Calculated properties

crystal; symmetry; system; method; remark; result
Re-doped 2H-MoTe2 monolayer (free-standing) with Re replacing Mo and a neighbouring adsorbed H atom; -; -; dielectric-dependent range-separated hybrid r²SCAN; -; "largest stable q (signed) 2 e; lowest stable charge state -1 e"
anatase TiO2; -; point defect Cr_Ti, most stable configuration of each charge state; DD-r²SCAN; not checked against measurements; "(0/-1) charge transition level above the VBM 1.90 eV; ∂(ε(0/-1) − E_VBM)/∂P 11 meV/GPa; d[EC − ε(0/-1)]/dP -13 meV/GPa"
tetragonal Pd5HgAs; P4/mmm; cell and coordinates from the r²SCAN meta-GGA; DFT-PBEsol; -; "Sharvin conductance per unit area through the (001) plane 0.595 ×10¹⁵ S/m²; Sharvin conductance per unit area through the (100) plane 0.511 ×10¹⁵ S/m²; Sharvin conductance per unit area through the (110) plane 0.559 ×10¹⁵ S/m²; Sharvin conductance per unit area through the (101) plane 0.544 ×10¹⁵ S/m²; Sharvin conductance per unit area through the (111) plane 0.551 ×10¹⁵ S/m²"
pair of neutral Na and Ru atoms in vacuum; -; lowest-energy state found, with respect to the isolated atoms; scalar-relativistic r²SCAN; not checked against measurements; "two-body interaction energy at 0.2 Å separation 9023.6 eV; two-body interaction energy at 0.25 Å separation 5553.6 eV; two-body interaction energy at 0.3 Å separation 3616.6 eV; two-body interaction energy at 0.35 Å separation 2484.1 eV; two-body interaction energy at 0.4 Å separation 1781.8 eV; two-body interaction energy at 0.45 Å separation 1305.8 eV"
(111)-oriented polar orthorhombic HfO2 (space group Pca2_1) between short-circuited tungsten-terminated WN(0001) electrodes; -; 6-cation-layer monodomain film, abrupt interfaces, NiAs-type WN electrodes strained to match, cubic fluorite as the polarization reference; r²SCAN+rVV10; "not checked against measurements; the electrode is strained by up to 5.0%"; out-of-plane electric field Ez inside the film (negative if antiparallel to P) 4.9 MV/cm
a-ZrSiO4; -; reaction Si-O + H2O → Si-OH + H-O of one molecule with one Si-O bond, at one 1.67 Å bond picked as typical, with the attacked Si bonded to 4 O, and the leaving O to 1 Si and 2 Zr at angles of 126° and 129° to the bond, with the molecule beside it, before it reacts; r²SCAN+rVV10; "a learned potential made the glass; other bonds change too"; "q_Bader(attacked Si) 3.22 e; leaving O Bader charge -1.52 e; Bader charge q of the O from the incoming molecule -1.34 e; net atomic charge of the transferred H from Bader analysis 0.67 e"
BH2⁺ + AsH3 + 2e⁻ channel in electron ionization of gas-phase BH2(AsH3); -; -; ωB97M-V//ωB97X-D3(BJ); "not checked against measurements; the neutral has a lower form"; thermodynamic threshold energy at 0 K 9.19 eV
gas-phase reaction Sb(NMe2)3 → SbH(NMe2)2 + MeN=CH2; -; -; r²SCAN-D4//PBE0-D3(BJ); not checked against measurements; reaction enthalpy at 298 K 113.1 kJ mol⁻¹
pair of neutral Co and Te atoms in vacuum; -; lowest-energy state found, with respect to the isolated atoms; scalar-relativistic PBE0; not checked against measurements; two-body interaction energy at 2.2 Å separation -2.435 eV
Ru5/Ir(111); -; unreacted with the surface; DFT-PBEsol; the same calculation in r2SCAN+rVV10 missed its lab check; energy of the heaped or upright form less the flat-lying form 0.49 eV
clean (110) facet of Mo; -; "reaction Hf(NMe2)4 → C8H23HfN4* + H* (by C-H scission; Hf(NMe2)4 = tetrakis(dimethylamido)hafnium) at a full inhibitor layer of acetylacetone (enol) (bound by Hacac → C5H7O2* + ½ H2; 3.3 per nm²), supercell area 1.54 nm², p_gas = 10 Pa"; transition-state theory on rev-vdW-DF2//r²SCAN+rVV10; "not checked against measurements; a product has no bond to the surface, and might desorb; assumes that the H is carried off; with estimated vibrations"; "lg(r_net / s⁻¹) per site, competing pathways excluded, T = 150 °C -25.2; lg(r_net / s⁻¹) per site, competing pathways excluded, T = 250 °C -21.6; lg(r_net / s⁻¹) per site, competing pathways excluded, T = 350 °C -19.1"
wurtzite AlN alloyed with B at 12.5% of the cation sites; -; cell relaxed to zero stress, single Al42B6N48 SQS, lowest-energy polarization inversion path found with no imposed uniformity, 48 f.u.; DFT (LDA); not checked against measurements; polarisation switching barrier 82.7 meV per formula unit
Al_Ga point defect close to the interface of amorphous HfO2 on amorphous InGaZnO4; -; depth in a-InGaZnO4 = 1.0 Å, relative to interface 1; HISS; "one site in one model; shallow levels aren't counted"; stable charge state across the a-InGaZnO4 band gap 0.00 e
O-site N dopant in amorphous InGaZnO (In/Ga/Zn = 2/1/2); -; oxygen position formerly bound to gallium (1.82 Å) and indium (2.17, 2.27, 2.31 Å), electron chemical potential at the CBM, atomic references ½N2 and ½O2; DFT-r2SCAN; "a learned potential made the glass; not checked against measurements, and a related check on crystals missed; one site in one model"; "defect formation energy, q = +1 5.66 eV; defect formation energy, q = -1 3.67 eV"
hydrogenated amorphous SiCN with 39 atomic percent hydrogen (simulated as Si36N22C28H54); -; reaction Si-H + CH3OH → Si-OCH3 + H2 of one molecule with one Si-H bond, via the lowest-energy TS located among the bonds studied; PBE0-D3(BJ) on r²SCAN+rVV10 geometries; "barely checked against measurements; the glass is a bond-switching model; probably about 0.2 eV too low, to judge by coupled cluster on molecules"; ΔE‡ relative to the molecule's lowest minimum beside the bond 1.54 eV
low-density a-InGaZnO4 model with ρ = 5.53 g·cm⁻³; -; "In atom (neighbours O at 2.13, 2.13, 2.16 and 2.20 Å; nearest metal Zn at 2.82 Å; 3.67 Å from the defect) with the most spin in its sphere at an O vacancy holding one H (charge 0; as H on metal; the missing O was bonded to 1 In, 2 Ga and 1 Zn; nearest metals Ga at 1.8 Å, In at 2.5 Å, Ga at 2.6 Å, Zn at 2.6 Å and Zn at 3.3 Å)"; DFT-r2SCAN; "not checked against measurements; a learned potential made the glass; it may ionize in a larger cell; this method's Ga and In couplings were 30 to 70% too small in two measured radicals; the isotropic part lacks core polarization; this form is never the stable one in HSE06"; "¹¹⁵In isotropic hyperfine coupling constant 4438 MHz; weakest principal hyperfine coupling to the indium-115 nucleus 4344 MHz; A_mid(¹¹⁵In) (hyperfine principal value of intermediate magnitude) 4346 MHz; strongest principal hyperfine coupling to the indium-115 nucleus 4624 MHz"
RuAl; Pm-3m; S on Ru's site; RPBE + defect scattering theory; not checked against measurements; Δρ0/c in the dilute limit 12.7 μΩ cm per at.%
monoclinic HfO2; P2_1/c; point defect W_Hf, spin state with total moment 1 μB for defect charge +1 and 2 μB for defect charge 0; DFT-HSE06; such energies were too low in their lab check; "photon energy of vertical emission on electron capture at charge +1, if radiative 1.24 eV; vertical electron photoionization energy of the defect in charge state 0 3.21 eV"
gaseous WCl6; -; -; ωB97X-D3(BJ); -; electric dipole magnitude 0.01 D
polar o-ZrO2 with 3.12% of the cations replaced by Ge; -; cell and ions relaxed to zero stress, single Zr31GeO64 SQS cell; DFT-r2SCAN; not checked against measurements; orientationally averaged ε∞ 5.01
intermediate in the aqueous oxidation of the Ge-Si bond of Ge(SiH3)2F-SiH3 (a cluster model of SiGe) by H2O2; -; "3 further explicit waters, etchant at 1 mol/L, multistep oxidation; at this point: with the bond whole"; ωB97M-V/SMD//B3LYP-D4; -; "WBI of the Ge–Si bond to the leaving group 0.86; IAO atomic charge at the Ge centre 0.28 e; leaving-silicon IAO charge 0.60 e"
sapphire (Al2O3); -; point defect O_i, charge -1, spin 1/2, about C2 symmetry, nucleus: Al with 6 O at 1.86 to 1.99 Å, 2.78 Å from the atom with the most spin, mean of 2 alike; PBEsol on HSE06 geometries; this charge is never the stable one; Voronoi atomic spin population ρ -0.001 electrons
Si(100)-(2×1), with one H on each dimer atom; -; "etch step (*Si)SiCl3 + HCl(g) → *SiH + SiCl4(g) (HCl breaking the last Si-Si back bond; once the site has reacted with 2 HCl), 1.18 nm² cell"; r²SCAN+rVV10; -; zero-point energy change upon adsorption prior to reaction 0.02 eV
amorphous Ga-Zn oxide (Ga:Zn = 1:5); -; "O atom (bonded to 4 Zn; 2.83 Å from the defect) at an O vacancy (charge +2; the missing O was bonded to 4 Zn; nearest metals Zn at 1.9 Å, Zn at 2.4 Å, Zn at 2.7 Å, Zn at 2.8 Å and Ga at 3.1 Å)"; HSE06 on r²SCAN geometries; "such values missed their lab check; a learned potential made the glass; includes a lasting rearrangement of the glass"; C_Q (e²qQ/h) of ¹⁷O 4.59 MHz